Computed values

Q: What does RPBE+D3 give for Cs6AuCuO2 in P-6m2 (remark: doubtful: it includes the strain energy of another functional's geometry)?
A: The formation energy is -0.50 eV per atom.

Task: estimate the PBE+U result for MnPdBO4 in Pnma, orthorhombic.
Answer: formation energy -1.89 eV per atom